DFT results

gas-phase Rh(Me-amd)(CO)2 + O -> Rh(CH3NC(CH3)NCH2)(CO)2 + OH (Me-amd: N,N'-dimethylacetamidinate) was studied in ωB97M-V//ωB97X-D3(BJ) (remark: this method missed its lab check on activation energies), where its ΔH‡ (298 K, triplet path, vs. separated reactants) equals -47.4 kJ mol⁻¹.
gaseous RhHBrCl3 was studied in ωB97X-D3(BJ) (remark: a species has a lower, rearranged form), where its dipole moment μ equals 1.89 D.
The reaction O-SiHMe(OEt)* + O3 → O-SiH(OEt)(OOOMe)* (oxidant's insertion; following O-H* + SiHMe(OEt)2 → O-SiHMe(OEt)* + EtOH; the grafted Si is bonded to one O of the surface) on α-cristobalite SiO2(101) with 4.9 Q3 silanols (single Si-OH) per nm² (1.63 nm² cell) was studied in HSE06-D3(BJ)//r2SCAN+rVV10 (remark: not checked against measurements; a lower path may exist; one determinant describes ozone poorly), where its E_a from the adsorbed state equals 1.06 eV, its TS energy vs. separated reactants equals 0.88 eV, its reverse activation energy equals 3.71 eV and its ΔE‡_overall, largest rise from any state to a subsequent one equals 1.06 eV.
Li in an interstitial position (Li(i)) in monoclinic HfO2 was studied in DFT-HSE06 (remark: a lower state may be missing; the carriers may be the host's own; the host's gap may be too narrow; this method missed its lab check), where its donor level (0/+1) below E_c equals 0.28 eV.
rock salt ZnO with Sn on 2.08% of the cation sites and compensating vacancies on 2.08% of the cation sites (stress-free, one quasi-random Zn46SnO48 cell) was studied in DFT-r2SCAN (remark: the same calculation in r2SCAN+rVV10 missed its lab check), where its relative energy (wurtzite phase = 0) equals 161.9 meV per formula unit.
Tl substituting for Au at the Σ9 (221)[1-10] symmetric tilt grain boundary in fcc Au (one Tl atom per 0.51 nm² of boundary, pulled along its normal at 0 K with the lateral lattice held, 76-site bicrystal 5.8 Å across at its narrowest with boundaries 13 Å apart) was studied in DFT-r2SCAN (remark: not checked against measurements; the boundary with Tl gave way in part first, so it may depend much on the loading steps), where its ideal tensile strength change vs. pristine GB equals -15.0 %.
Within DFT-HSE06, oxygen vacancy near the a-Al2O3/a-SiO2 interface (3.2 Å into the amorphous Al2O3 from interface 2, at a site bonded to 3 Al) (remark: one site in one model; not converged with the cell's size; an unsure charge correction; a lower structure may be missing; this method missed its lab check) is found to have a thermodynamic transition level ε(+2/0) relative to the valence band maximum of amorphous Al2O3 of 3.67 eV, an E_C − E_t (+2/0, a-Al2O3) of 1.77 eV, a thermodynamic transition level ε(+2/0) relative to the valence band maximum of amorphous SiO2 of 4.15 eV and an E_C − E_t (+2/0, a-SiO2) of 3.32 eV.
Within ωB97M-V/SMD//B3LYP-D4, Ti–O bond cleavage in Ti(OH)3-OTi(OH)3 (a cluster model of TiO2) by H2O2 in aqueous solution with the reagent's O–O bond left intact (3 further explicit waters, etchant at 1 mol/L, a path on which the metal first binds the new group) (remark: this method missed its lab check; the change with temperature is unreliable; the metal has fewer neighbors than in many solids, so may react far more easily than its film; the metal may hold too few waters; ωB97M-V's barriers on metals are below measured ones; forms with a further bridge, which can be much lower, were left out) is found to have a Gibbs free energy of activation ΔG‡ at 80 °C for the greatest climb from the reactants or any previously reached minimum of 47.1 kJ mol⁻¹ and a lg(k/s⁻¹) per bond from Eyring theory at 80 °C and c(etchant) = 1 mol/L of 5.9.
Within ωB97M-V/SMD//B3LYP-D4, the Ga-P bond-breaking step in wet etching of GaP (modeled by the Ga(OH)2(H2O)-PH2 cluster) by liquid water (6 further explicit waters, in pure water, hydrolysis) (remark: this method missed its lab check; includes the metal's uptake of water; the metal may hold too few waters) is found to have an electronic energy of the intermediate relative to the separated reactants (with the bond whole and no new group other than water on the metal) of -60.2 kJ/mol and an electronic energy of TS2 (Ga-P bond cleavage) relative to the separated reactants of -61.5 kJ mol⁻¹.
Within r2SCAN+rVV10, the band of the C-C stretch of CH bonded to two C and Ru (mixed with the bend of CH bonded to two C and Ru; the 5th highest in wavenumber of 5 such; one mode per cell) at the reacting site after the step RuCp2 → Ru(C5H5)* + C5H5* on pristine Ru(0001) (1.0 nm² cell) (remark: the product may have lower forms) is found to have an average bond length for the stretching mode of 1.468 angstrom, a bond-projected interatomic force constant in Cartesian coordinates of 21.5 eV/Å² and a band composition (share of the assigned motion) of 40 %.
An O atom (bonded to 4 In; 3.16 Å from the defect) at interstitial H (charge -1; as H on metal; nearest metals In at 1.8 Å, In at 2.0 Å, Zn at 2.5 Å, Zn at 2.7 Å and In at 2.9 Å) in amorphous In-Ga-Zn oxide (In:Ga:Zn = 5:1:3) was studied in LAK on r2SCAN geometries (remark: such values missed their lab check; a learned potential made the glass; usually not the lowest form at this charge), where its nuclear quadrupole coupling constant C_Q of ¹⁷O equals -1.35 MHz.
Within rev-vdW-DF2, the band of the symmetric Ge-H stretch of GeH2 bonded to Ge (one mode per cell) at the reacting site after the step Ge2H6(g) → Ge2H5* + H* (at neighbouring atoms of two dimers in one row (bare Si and bare Ge)) on pristine Si(001)(2×1) (2.4 nm² cell) (remark: the product may have lower forms) is found to have an ω_harm of 2053 cm-1.
Within RPBE//rev-vdW-DF2, Mo(cyclo[CCHCHCHCH])Cp adsorbed on Mo/Si-terminated tetragonal MoSi2(110) (remark: the same calculation in rev-vdW-DF2 missed its lab check; an adsorbate's ring lies on the surface, and has nearly left its metal) is found to have a formation energy, ΔE_form, using solid Mo, CH4 gas and H2 gas as references of 12.83 eV.
A complex of Ca at the Zr position and Ge at the Zr position (CaZr–GeZr) in baddeleyite (ZrO2) (in its lowest form at each charge) was studied in DFT-HSE06 (remark: the pair may not be bound; not checked against measurements), where its change in charged-state formation energy at E_F = VBM, q = -4, hydrostatic ΔV/V = -1.5% equals 366 meV, its change in charged-state formation energy at E_F = VBM, q = -4, hydrostatic ΔV/V = +1.5% equals -311 meV, its formation energy at -2% (001) biaxial strain relative to the unstrained crystal, charge state -4, Fermi level at the valence band maximum equals 941 meV, its formation energy at +2% (001) biaxial strain relative to the unstrained crystal, charge state -4, Fermi level at the valence band maximum equals -828 meV, its change in defect formation energy at -1% strain under uniaxial stress along [100], charge state -4, Fermi level at the VBM equals 242 meV and its change in defect formation energy at +1% strain under uniaxial stress along [100], charge state -4, Fermi level at the VBM equals -245 meV.
An O atom (bonded to 3 In and 1 Zn; 2.57 Å from the defect) at interstitial H (charge -1; as H on metal; nearest metals In at 1.9 Å, In at 2.0 Å, Zn at 2.5 Å, In at 3.0 Å and In at 3.6 Å) in amorphous indium gallium zinc oxide with an atomic ratio of In:Ga:Zn = 10:1:1 was studied in LAK on r2SCAN geometries (remark: such values missed their lab check; a learned potential made the glass; usually not the lowest form at this charge), where its nuclear quadrupole coupling constant C_Q of ¹⁷O equals -3.37 MHz.
Within DFT-HSE06, an O atom (bonded to 2 Si at 1.62 to 1.64 Å with an angle of 150°; 2.0 Å from the defect's centre; at the Si0.5Ge0.5/SiO2 interface at the channel's lower face) at a Si dangling bond (backed by one Ge, one O and one Si) with added F (charge 0; 0.2 Å into the amorphous SiO2 from the Si0.5Ge0.5/SiO2 interface at the channel's lower face) in a stack of HfO2/SiO2 on strained Si0.5Ge0.5(001) with the in-plane lattice constant of Si (remark: one small model of the interface; the alloy is an ordered stand-in) is found to have a ground-state intrinsic atomic orbital (IAO) charge on the oxygen atom of -0.90 e.
Within LAK on r2SCAN geometries, an O atom (bonded to 3 Ga; to 1 In and 3 Ga without the defect; 2.50 Å from the defect) at an O vacancy holding one H (charge -1; as H on metal; the missing O was bonded to 3 Ga; nearest metals Ga at 1.9 Å, Ga at 2.1 Å, Ga at 2.4 Å, Ga at 2.7 Å and Ga at 3.4 Å) in amorphous indium gallium oxide with an atomic In:Ga ratio of 1:2 (remark: such values missed their lab check; a learned potential made the glass; it may ionize in a larger cell; metals trap two of the electrons, and in HSE06 such forms are almost never as stable as charge +1) is found to have a nuclear quadrupole coupling constant C_Q of ¹⁷O of -3.72 MHz.
An In atom (bonded to 5 O at 2.04 to 2.22 Å) in amorphous indium zinc oxide with an atomic In:Zn ratio of 2:1 (defect-free, quenched sample 8) was studied in r2SCAN with semicore states (remark: such values missed their lab check, which had only other elements; a learned potential made the glass; the sign means little, as η is near 1), where its nuclear quadrupole interaction constant C_Q(¹¹⁵In) equals 156 MHz.
Within r2SCAN+rVV10//rev-vdW-DF2, SiH3F* → SiH3* + F* on Ir(100) (remark: the same calculation in rev-vdW-DF2 missed its lab check; it probably has a faster way to split; only an estimate, as no saddle converged; a reactant or product has no intact minimum) is found to have an apparent activation barrier, referenced to the gas-phase reactant of -0.18 eV.
Within PBEsol ΔSCF on r2SCAN geometries, a complex of Ca at the Ga position and interstitial Ga (Ca(Ga)–Ga(i)) in wurtzite GaN (space group No. 186) (charge +2, atom: N with 3 Ga at 1.87 to 1.96 Å and 1 Ca at 2.09 Å, 2.1 Å from the defect) (remark: such values missed their lab check) is found to have a ΔBE(N 1s) vs. defect-free bulk of -0.18 eV.
Pd in an interstitial position (Pd(i)) in InAl7N8 (space group No. 8) (an ordered alloy) was studied in DFT-r2SCAN, where its palladium Bader net charge at a total defect charge of +4 equals 0.71 e, its palladium Bader net charge at a total defect charge of +3 equals 0.51 e, its palladium Bader net charge at a total defect charge of +2 equals 0.25 e, its palladium Bader net charge at a total defect charge of +1 equals -0.10 e and its palladium Bader net charge at a total defect charge of 0 equals -0.57 e.
B4 Zn0.67Mg0.33O with 4.17% Se occupancy of the anion site (stress-free, one quasi-random Zn32Mg16O46Se2 cell, single domain) was studied in r2SCAN+rVV10 (remark: not checked against measurements), where its second-order elastic constant C11 equals 199 GPa, its second-order elastic constant C12 equals 117 GPa, its second-order elastic constant C13 equals 104 GPa, its second-order elastic constant C33 equals 186 GPa and its second-order elastic constant C44 equals 42 GPa.
N2H4 adsorbed on bare Pd(111) (coverage 0.95 per nm², intact) was studied in rev-vdW-DF2 (remark: the same calculation in r2SCAN+rVV10 missed its lab check), where its E_ad (negative values indicate attraction to the surface) equals -1.25 eV.
Cu (space group No. 225) (in uniaxial strain normal to (111), lateral lattice held) was studied in DFT-r2SCAN (remark: past the first instability in r2SCAN), where its tensile Cauchy stress σ at a strain of 15% equals 22.9 GPa.
Within DFT-HSE06, Zn-vacancy-assisted migration of Zn-site Cd in zinc-blende ZnS (path: the lowest for long-range travel, charge -2) (remark: not checked against measurements) is found to have a diffusion energy barrier of 1.39 eV.
Within rev-vdW-DF2//r2SCAN+rVV10, the removal of one surface atom as GeCl4(g) on 6.5 Cl atoms nm⁻² on initially bare Si0.5Ge0.5(100) with p(2×2) buckled dimers (1.23 nm² cell) (remark: not checked against measurements; an upper bound; one random arrangement of the alloy) is found to have an E_rem, lowest value among the sites found, any ligands sourced from the surface of 6.21 eV.
The etch step (*N)2SiF2 + HF(g) → (*N)SiF3 + *NH (HF breaking the Si-N back bond; once the site has reacted with 1 HF; the site also has a dative bond to *NH2) on β-Si3N4(0001) with a NH2 coverage of 6.0 nm⁻² and a NH coverage of 6.0 nm⁻² (1.50 nm² cell) was studied in ωB97M-V//r2SCAN+rVV10 (remark: not checked against measurements), where its adsorption energy of the unreacted molecule (negative = exothermic) equals -0.75 eV and its product energy with respect to the separated reactants equals -0.96 eV.
A complex of N at the O position and Li in an interstitial position (N(O)–Li(i)) in wurtzite ZnO (charge +1, spin 1/2, about Cs symmetry, nucleus: Zn with 3 O at 1.91 to 2.08 Å, 1 N at 1.96 Å and 1 Li at 2.38 Å, 1.96 Å from the atom with the most spin, mean of 2 alike) was studied in r2SCAN on HSE06 geometries (remark: the isotropic part lacks core polarization), where its isotropic hyperfine coupling constant of ⁶⁷Zn equals -23.2 MHz and its ⁶⁷Zn dipolar hyperfine coupling T (A∥ = a_iso + 2T) equals -1.94 MHz.
Within r2SCAN+rVV10, the reaction Ta-N + H2 → Ta-H + H-N of one molecule with one Ta-N bond in vitreous Ta3N5 (at one 2.15 Å bond picked as typical, with the attacked Ta bonded to 6 N, and the leaving N to 4 Ta at angles of 77°, 103° and 163° to the bond) (remark: this method missed its lab check on reaction energies; a learned potential made the glass; the search is unsure in glasses with a metal; the attacked bond doesn't fully break) is found to have a reaction energy ΔE referenced to the isolated molecule and the bare glass, negative if favorable of 0.69 eV.
Within r2SCAN+rVV10, cation–anion co-doped tetragonal Hf0.5Zr0.5O2 (P42/nmc) with Sc on 6.25% of cation sites and Cl on 3.12% of anion sites (stress-free, one quasi-random Hf15Zr15Sc2O62Cl2 cell) (remark: the tetragonal cell is distorted, and is tetragonal only on average) is found to have an ECN(O) of 3.4, an average bond length l_av of O of 2.140 angstrom, an ECN(Cl) of 3.4 and an average bond length l_av of Cl of 2.545 angstrom.
Within RPBE//rev-vdW-DF2, the reaction HI* → H* + I* on Rh(111) precovered with 2.5 Me-amd per nm² (1.57 nm² cell, Me-amd: N,N'-dimethylacetamidinate) (remark: the saddle is mainly another motion than the bond's breaking; the reactant is unbound in this method, so this means little) is found to have a reaction barrier measured from the adsorbed reactant of 0.09 eV.
Within RPBE//rev-vdW-DF2, Si3H8* → SiH3SiH2* + SiH3* on Ni-precovered, Si-terminated NiSi2(111) (15.6 Ni/nm²) (1.15 nm² cell) (remark: the barrier may be far too high, as the path may not begin at the reactant's lowest pose; the saddle is mainly another motion than the bond's breaking) is found to have a reverse activation barrier from the separately adsorbed products of 1.75 eV and an apparent activation barrier, referenced to the gas-phase reactant of -1.07 eV.